DFT results

r2SCAN run on MgNiGeO4 [Imma] finished: density = 5.08 g/cm³, energy above competing phases = 65 meV/atom, cohesive energy = 5.07 eV/atom
r2SCAN run on Cs2ZrMo3O12 [R32] finished: density = 4.77 g/cm³, cohesive energy = 5.70 eV/atom
r2SCAN+D4 run on P4S3Br2 [Cm] finished: density = 2.25 g/cm³, energy above competing phases = 46 meV/atom
r2SCAN run on MgCO3 [P213] finished: density = 2.91 g/cm³, energy above competing phases = 106 meV/atom, cohesive energy = 5.67 eV/atom [measured: MgCO3 (R-3c): cohesive energy = 2707.7 kJ/mol, or 5.6127 eV per atom (298.15 K, atomisation enthalpy at 298 K); MgCO3 (magnesite, R-3c): density = 3 g/cm³ (specific gravity)]
r2SCAN run on IrSn [P213] finished: density = 14.83 g/cm³, cohesive energy = 5.26 eV/atom, states at Fermi level = 0.16 per eV per atom
r2SCAN run on SrAuBi [P63/mmc] finished: density = 9.10 g/cm³, cohesive energy = 3.35 eV/atom, states at Fermi level = 0.037 per eV per atom
vdW-DF3-opt2 run on HoPd3Au3Hg [R-3m] finished: density = 15.13 g/cm³, energy above competing phases = 61 meV/atom, states at Fermi level = 0.22 per eV per atom
r2SCAN run on GdPd6Ag [P4/mmm] finished: density = 11.39 g/cm³, energy above competing phases = 23 meV/atom, states at Fermi level = 0.82 per eV per atom
r2SCAN run on CuGaS2 [Cm] finished: density = 4.40 g/cm³, energy above competing phases = 27 meV/atom, cohesive energy = 3.85 eV/atom [measured: CuGaS2 (gallite, I-42d): density = 4.36 g/cm³]
r2SCAN+rVV10 run on Cs2BiCl5 [Cmcm] finished: density = 3.63 g/cm³, energy above competing phases = 26 meV/atom, cohesive energy = 3.18 eV/atom
r2SCAN+U run on CdFeOCl3 [P2/m] finished: density = 2.87 g/cm³, energy above competing phases = 110 meV/atom
r2SCAN run on MgBe2S4 [P21/c] finished: density = 2.37 g/cm³, energy above competing phases = 68 meV/atom, cohesive energy = 4.13 eV/atom
r2SCAN+rVV10 run on α-Rb2Te [Pnma] finished: density = 3.68 g/cm³, energy above competing phases = -153 meV/atom, cohesive energy = 2.59 eV/atom [measured: Rb2Te (phase not stated): density = 3.62 g/cm³ (pycnometric)]
r2SCAN+rVV10 run on CuBr2 [P21/c] finished: density = 5.13 g/cm³, cohesive energy = 2.74 eV/atom [measured: CuBr2 (C2/m): cohesive energy = 169 kcal/mol (298 K); CuBr2 (monoclinic, C2/m): density = 4.77 g/cm³ (298 K)]
PBE run on SmRu2SiP [I4mm] finished: density = 8.24 g/cm³, energy above competing phases = -51 meV/atom, states at Fermi level = 0.35 per eV per atom
r2SCAN run on Ta3NiSi2C [Fd-3m], no spin finished: density = 12.08 g/cm³, cohesive energy = 7.11 eV/atom, states at Fermi level = 0.343 per eV per atom
PBE run on Al2Ta4O13 [C2/m] finished: density = 6.68 g/cm³
PBEsol run on MgTa3C4 [I4/mmm] finished: density = 11.71 g/cm³, states at Fermi level = 0.21 per eV per atom
PBE run on suredaite (PbSnS3) finished: density = 5.56 g/cm³, energy above competing phases = 6 meV/atom, cohesive energy = 3.50 eV/atom [measured: density = 6.01 g/cm³ (orthorhombic, calculated from X-ray cell)]
r2SCAN run on TaFeSi [Pnma], no spin finished: density = 11.14 g/cm³, cohesive energy = 6.24 eV/atom, states at Fermi level = 0.711 per eV per atom
r2SCAN run on Lu4Cu3AuO12 [Pm] finished: density = 8.93 g/cm³, energy above competing phases = 35 meV/atom, cohesive energy = 5.52 eV/atom
r2SCAN+rVV10 run on dolomite-type BaTi(BO3)2 finished: density = 4.24 g/cm³, energy above competing phases = 7 meV/atom, cohesive energy = 6.78 eV/atom
r2SCAN+U run on BaCo3V2O8(OH)2 [R-3m] finished: density = 4.51 g/cm³
r2SCAN run on Li4CaZnFe4O10 [Cm] finished: density = 3.69 g/cm³, cohesive energy = 4.82 eV/atom
PBE run on TlSmSe2 [R-3m] finished: density = 6.94 g/cm³, energy above competing phases = -61 meV/atom [measured: TlSmSe2 (monoclinic): density = 6.94 g/cm³ (X-ray)]
r2SCAN run on Eu2H2ICl [P4/nmm] finished: density = 5.85 g/cm³, energy above competing phases = 28 meV/atom, cohesive energy = 3.45 eV/atom, states at Fermi level = 0.09 per eV per atom
r2SCAN run on SrRh2B2 [I4/mmm] finished: density = 6.53 g/cm³, energy above competing phases = 32 meV/atom, cohesive energy = 5.63 eV/atom, states at Fermi level = 0.13 per eV per atom
r2SCAN run on Fe3RuSi4 [P4/mmm] finished: density = 7.35 g/cm³, energy above competing phases = 46 meV/atom, cohesive energy = 5.20 eV/atom, states at Fermi level = 0.19 per eV per atom
r2SCAN+rVV10 run on RbNaPb2Se3 [P1] finished: density = 5.77 g/cm³, energy above competing phases = 59 meV/atom, cohesive energy = 3.21 eV/atom
PBE run on Sc2MoCo3Sb3 [P3m1] finished: density = 7.41 g/cm³, energy above competing phases = -29 meV/atom, cohesive energy = 4.69 eV/atom, states at Fermi level = 0.20 per eV per atom
PBE run on NaPr(CO3)2 [Pmc21] finished: density = 3.88 g/cm³
r2SCAN run on monoclinic LaTaO4 finished: density = 7.77 g/cm³, energy above competing phases = -54 meV/atom, cohesive energy = 7.40 eV/atom